Within TM, monoclinic Ti<sub>2</sub>Ge<sub>2</sub>O<sub>7</sub> (#12) is found to have a density of states within about 0.4 eV of the Fermi energy of 0.387 states/eV per atom, a DOS spin polarization near E<sub>F</sub> of 46.29 % and a maximum site-projected spin moment of 0.727 μB.
monoclinic InGa<sub>2</sub>PSb<sub>2</sub> (#8) was studied in r²SCAN, where its density of states within about 0.4 eV of the Fermi energy equals 0.074 states/eV per atom.
Within TM, monoclinic NbSO (#6) is found to have a density of states within about 0.4 eV of the Fermi energy of 0.446 states/eV per atom.
K2N2F (C2/m) was studied in r²SCAN, where its density of states within about 0.4 eV of the Fermi energy equals 0.377 states/eV per atom.
Within r²SCAN, cubic ordered Si<sub>0.5</sub>Sn<sub>0.5</sub> (#199) is found to have a density of states within about 0.4 eV of the Fermi energy of 0.298 states/eV per atom.
Within LDA, cubic Y<sub>6</sub>InBiCO (#216) is found to have a density of states within about 0.4 eV of the Fermi energy of 0.591 states/eV per atom and an Y<sub>6</sub>InBiO<sub>2</sub>–Y<sub>6</sub>InBiC<sub>2</sub> mixing energy (Fm-3m endmembers as reference) of -23.08 meV atom⁻¹.
Within PBEsol, monoclinic Ta<sub>4</sub>NiIr<sub>7</sub> (#12) is found to have a density of states within about 0.4 eV of the Fermi energy of 0.582 states/eV per atom, a G<sub>H</sub> of 144.1 GPa, a VRH-averaged elastic modulus E of 375.6 GPa, a maximum zone-centre phonon frequency ω<sub>max</sub> of the modelled cell of 208.5 cm⁻¹, a TaIr<sub>2</sub>–TaNi<sub>2</sub> mixing energy (Cmmm endmembers as reference) of -6.023 meV atom⁻¹ and a Poisson's ratio (Hill) of 0.303.
Within PBEsol+SOC, rhombohedral CuHfO<sub>3</sub> (#161) is found to have a density of states within about 0.4 eV of the Fermi energy of 0.475 states/eV per atom, a maximum site-projected spin moment of 0.582 μB and a largest absolute orbital contribution to an atom's magnetic moment of 0.081 μB.
monoclinic NbSnS<sub>4</sub> (#10) was studied in r2SCAN+D3(BJ), where its density of states within about 0.4 eV of the Fermi energy equals 0.359 states/eV per atom and its maximum zone-centre phonon frequency ω<sub>max</sub> of the modelled cell equals 340.8 cm⁻¹.
Within PBEsol, orthorhombic W<sub>3</sub>SnSe<sub>4</sub>Te<sub>4</sub> (#25) (lattice parameters set to W<sub>3</sub>VSe<sub>4</sub>Te<sub>4</sub> values) is found to have a density of states within about 0.4 eV of the Fermi energy of 0.380 states/eV per atom.
Within r2SCAN+SOC, orthorhombic ordered Fe<sub>2</sub>Sb<sub>0.5</sub>As<sub>0.5</sub> (#74) is found to have a density of states within about 0.4 eV of the Fermi energy of 0.504 states/eV per atom, a maximum site-projected spin moment of 2.950 μB and a largest absolute orbital contribution to an atom's magnetic moment of 0.066 μB.
rhombohedral ordered GeS<sub>1.5</sub>Se<sub>0.25</sub>Te<sub>0.25</sub> (#160) was studied in TM, where its density of states within about 0.4 eV of the Fermi energy equals 0.273 states/eV per atom.